DFT results

Compound & Space group & System & Functional & Remark & Result \\
\hline
interstitial Sb impurity in hydrogenated silicon carbonitride dielectric (amorphous SiCN:H, [H] = 39 at.%) & - & defect charge 0, ensemble average over cells & r²SCAN & the glass is a bond-switching model & Bader charge of Sb at the start of migration 0.31 e; total magnetic moment in the initial state of migration 1 μ_B; nearest-neighbour distance of Sb in the initial state of migration 2.19 Å; host strain energy at the start of the migration path 2.52 eV \\
single Sb atom on unsupported 1H-phase WSe$_2$ monolayer with a pore left by removing one W and its full shell of six Se & - & as adsorbed & r²SCAN+rVV10 & - & Bader charge of Sb -0.37 e; Hirshfeld magnetic moment of Sb 0.02 μ_B; net spin magnetization 1 μ_B; minimum Sb–W distance 2.97 Å \\
an extra Sb atom in amorphous Si3N4 & - & charge +2, mean over cells' lowest sites & r²SCAN & a learned potential made the glass; the guest binds to a flaw of the glass in some cells & Bader charge of Sb 1.17 e; net spin magnetization 1 μ_B \\
Mo & Im-3m & Sb on Mo's site at the coherent twin boundary on (112) & r²SCAN & - & antimony Bader net charge at the nearest site to the fault plane -0.51 e; nearest-neighbor distance of Sb on the site nearest the fault plane 2.792 Å; Bader charge of Sb far from the fault -0.50 e; shortest bond length of Sb in the bulk-like region away from the fault 2.794 Å; relaxation volume far from the fault 3.9 Å³ \\
single Sb adatom on a free-standing h-BN monolayer containing a divacancy & - & as adsorbed & r²SCAN+rVV10 & - & Bader charge of Sb 1.05 e; Hirshfeld magnetic moment of Sb 0.23 μ_B; net spin magnetization 1 μ_B; minimum Sb–N distance 2.10 Å; minimum Sb–B distance 2.37 Å \\
one Sb atom on a free-standing trigonal-prismatic (1H) WS$_2$ monolayer missing one S atom from its upper face & - & binding site reached from above the sheet & r²SCAN+rVV10 & - & Bader charge of Sb 0.14 e; Hirshfeld magnetic moment of Sb 0.22 μ_B; net spin magnetization 1 μ_B; minimum Sb–W distance 2.77 Å \\
an extra Sb atom in amorphous Si2N2O & - & charge 0, mean over cells & r²SCAN & a learned potential made the glass & Bader net charge q$_B$ of Sb at the top of the migration barrier 0.57 e; total magnetization at the diffusion saddle point 1 μ_B; shortest interatomic distance to Sb at the migration transition state 2.02 Å; host strain energy at the saddle point of the hop 5.30 eV \\
CdS & P6$_3$mc, hexagonal & antimony on a sulfur site at an I2-type (0001) stacking fault, charge state -1 & r²SCAN & - & antimony Bader net charge at the nearest site to the fault plane -0.53 e; nearest-neighbor distance of Sb on the site nearest the fault plane 2.68 Å; Bader charge of Sb far from the fault -0.55 e; shortest bond length of Sb in the bulk-like region away from the fault 2.681 Å \\
Rh & Fm-3m, cubic & Rh-site Sb at the energy barrier top for 1/6[11-2] shear on (111) & r²SCAN & - & antimony Bader net charge at the nearest site to the fault plane 0.70 e; nearest-neighbor distance of Sb on the site nearest the fault plane 2.671 Å; Bader charge of Sb far from the fault 0.72 e; shortest bond length of Sb in the bulk-like region away from the fault 2.72 Å; relaxation volume far from the fault 5.5 Å³ \\
Sb_Ta in a-Ta$_2$N & - & unweighted average over sites & r²SCAN & a learned potential made the glass & Bader charge of Sb -0.43 e; volume of the Bader basin of Sb 22.0 Å³; magnetic moment of Sb 0.0 μ_B; nearest-neighbour distance from Sb 2.56 Å \\
SiC & F-43m, cubic & substitutional Sb solute on the Si site at a coherent (111) twin boundary, rotational twin, charge state +1 & r²SCAN & - & antimony Bader net charge at the nearest site to the fault plane 1.76 e; nearest-neighbor distance of Sb on the site nearest the fault plane 2.062 Å; Bader charge of Sb far from the fault 1.76 e; shortest bond length of Sb in the bulk-like region away from the fault 2.06 Å \\
single Sb atom on free-standing graphene with a six-atom vacancy (one ring removed) whose 6 edge atoms are substituted by N & - & as adsorbed & r²SCAN+rVV10 & - & Bader charge of Sb 1.14 e; Hirshfeld magnetic moment of Sb 0.00 μ_B; net spin magnetization 0 μ_B; minimum Sb–N distance 2.22 Å \\
GaAs & F-43m, cubic & substitutional Sb solute on the As site at a coherent (111) twin boundary, rotational twin, charge state 0 & r²SCAN (VASP) & - & antimony Bader net charge at the nearest site to the fault plane -0.4 e; distance from Sb on the site closest to the fault plane to its nearest Ga neighbor 2.590 Å; Sb off-site displacement (site nearest the fault plane) 0.00 Å; Bader charge of Sb far from the fault -0.4 e; minimum Sb–Ga distance far from the fault plane 2.588 Å; off-center displacement of Sb far from the fault 0.00 Å \\
ZnTe & F-43m & Sb on Te's site at the coherent twin boundary on (111), a rotation twin, charge -1 & r²SCAN & - & antimony Bader net charge at the nearest site to the fault plane -0.48 e; nearest-neighbor distance of Sb on the site nearest the fault plane 2.552 Å; Bader charge of Sb far from the fault -0.48 e; shortest bond length of Sb in the bulk-like region away from the fault 2.551 Å \\
one Sb atom on substrate-free monolayer 1H-MoSe$_2$ with a Mo-centred vacancy including three of its first-shell Se atoms (cut from the top face) & - & adsorption minimum, atom coming from beneath the sheet & r²SCAN+rVV10 & - & Bader charge of Sb 0.37 e; Hirshfeld magnetic moment of Sb 0.08 μ_B; net spin magnetization 1 μ_B; minimum Sb–Mo distance 2.71 Å; minimum Sb–Se distance 2.76 Å \\
an extra Sb atom in organosilicate glass (SiCOH) with one methyl group to each Si & - & charge 0, mean over cells & r²SCAN & the glass is a bond-switching model; an electronic state is unsure & Bader net charge q$_B$ of Sb at the top of the migration barrier 0.14 e; total magnetization at the diffusion saddle point 1.7 μ_B; shortest interatomic distance to Sb at the migration transition state 2.35 Å; host strain energy at the saddle point of the hop 1.27 eV \\
InP & F-43m, cubic & substitutional Sb solute on the In site at a coherent (111) twin boundary, rotational twin, charge state 0 & r²SCAN (VASP) & - & antimony Bader net charge at the nearest site to the fault plane 0.8 e; distance from Sb on the site closest to the fault plane to its nearest P neighbor 2.695 Å; Sb off-site displacement (site nearest the fault plane) 0.01 Å; Bader charge of Sb far from the fault 0.8 e; minimum Sb–P distance far from the fault plane 2.698 Å; off-center displacement of Sb far from the fault 0.01 Å \\
one Sb atom on free-standing monolayer 1T-HfSe2 with two Se vacancies, one in each face and as close as they can be & - & where it lands & r²SCAN+rVV10 & - & Bader charge of Sb -1.05 e; minimum Sb–Hf distance 2.81 Å \\
AlN & P6$_3$mc, hexagonal & antimony on a nitrogen site at an I2-type (0001) stacking fault, charge state 0 & r²SCAN & - & antimony Bader net charge at the nearest site to the fault plane -2.17 e; nearest-neighbor distance of Sb on the site nearest the fault plane 2.355 Å; Bader charge of Sb far from the fault -2.20 e; shortest bond length of Sb in the bulk-like region away from the fault 2.357 Å; relaxation volume far from the fault 24.5 Å³ \\
GaN & F-43m & Sb on Ga's site at the intrinsic stacking fault on (111), charge 0 & r²SCAN & - & antimony Bader net charge at the nearest site to the fault plane 1.59 e; nearest-neighbor distance of Sb on the site nearest the fault plane 2.131 Å; Bader charge of Sb far from the fault 1.60 e; shortest bond length of Sb in the bulk-like region away from the fault 2.141 Å; relaxation volume far from the fault 10.6 Å³ \\
single Sb atom on freestanding pristine monolayer PtSe$_2$ in the 1T phase & - & adsorption minimum, atom coming from beneath the sheet & r²SCAN+rVV10 & - & Bader charge of Sb 0.67 e; Hirshfeld magnetic moment of Sb 0.43 μ_B; net spin magnetization 1 μ_B; minimum Sb–Se distance 2.54 Å; minimum Sb–Pt distance 2.61 Å \\
Si & Fd-3m, cubic & Sb substituting for Si at an extrinsic stacking fault (ESF) on (111), charge state +1 & r²SCAN (VASP) & - & antimony Bader net charge at the nearest site to the fault plane -0.4 e; distance from Sb on the site closest to the fault plane to its nearest Si neighbor 2.554 Å; Sb off-site displacement (site nearest the fault plane) 0.01 Å; Bader charge of Sb far from the fault -0.4 e; minimum Sb–Si distance far from the fault plane 2.560 Å; off-center displacement of Sb far from the fault 0.00 Å \\